Calculated properties

When SrGaIrO5 (space group #15) is calculated with DFT (r2SCAN), the principal EFG component V_zz at the Ir site is 35.4 ×10²¹ V/m², the EFG asymmetry parameter η at the Ir site is 0.68, the magnitude of C_Q(Ir) is 698 MHz and the highest Ir NQR frequency is 375 MHz.

When NaAg2IrBr8 (space group #2) is calculated with r2SCAN+rVV10, the principal EFG component V_zz at the Ir site is -10.4 ×10²¹ V/m², the EFG asymmetry parameter η at the Ir site is 0.31, the magnitude of C_Q(Ir) is 205 MHz and the highest Ir NQR frequency is 104 MHz.

We ran DFT (r2SCAN) on Ca3Pt2Sn4 (space group #12) and found that its principal EFG component V_zz at the Pt site is 16.3 ×10²¹ V/m² and its EFG asymmetry parameter η at the Pt site is 0.15.

When PtIrO4 (space group #65) is calculated with DFT (r2SCAN), the principal EFG component V_zz at the Ir site is 16.7 ×10²¹ V/m², the EFG asymmetry parameter η at the Ir site is 0.76, the magnitude of C_Q(Ir) is 330 MHz and the highest Ir NQR frequency is 180 MHz.

We ran DFT (r2SCAN) on TaRhPdPt (space group #119) and found that its principal EFG component V_zz at the Pt site is 7.16 ×10²¹ V/m² and its EFG asymmetry parameter η at the Pt site is 0.00.

We ran DFT (r2SCAN) on Co2Ni4Pt3 (space group #12) and found that its principal EFG component V_zz at the Co site is -2.75 ×10²¹ V/m², its EFG asymmetry parameter η at the Co site is 0.50, its magnitude of C_Q(Co) is 28.0 MHz and its highest Co NQR frequency is 5.84 MHz.

We ran DFT (r2SCAN) on Ni4PtCu15 (space group #123) and found that its principal EFG component V_zz at the Pt site is -0.99 ×10²¹ V/m² and its EFG asymmetry parameter η at the Pt site is 0.00.

When NiAuZn (space group #11) is calculated with DFT (r2SCAN), the principal EFG component V_zz at the Au site is 8.87 ×10²¹ V/m² and the EFG asymmetry parameter η at the Au site is 0.40.

When YIrP (space group #109) is calculated with DFT (r2SCAN), the principal EFG component V_zz at the Ir site is 34.5 ×10²¹ V/m², the EFG asymmetry parameter η at the Ir site is 0.38, the magnitude of C_Q(Ir) is 681 MHz and the highest Ir NQR frequency is 349 MHz.

We ran DFT (r2SCAN) on PdAuSe4 (space group C2/m) and found that its principal EFG component V_zz at the Au site is -18.3 ×10²¹ V/m², its EFG asymmetry parameter η at the Au site is 0.05, its magnitude of C_Q(Au) is 242 MHz and its highest Au NQR frequency is 121 MHz.

We ran DFT (r2SCAN) on V4Rh3Pt2 (space group #12) and found that its principal EFG component V_zz at the Pt site is 9.31 ×10²¹ V/m² and its EFG asymmetry parameter η at the Pt site is 0.28.

We ran DFT (r2SCAN) on Rh2PtBi4 (space group #43) and found that its principal EFG component V_zz at the Rh site is 1.97 ×10²¹ V/m², its principal EFG component V_zz at the Pt site is -11.8 ×10²¹ V/m² and its EFG asymmetry parameter η at the Pt site is 0.64.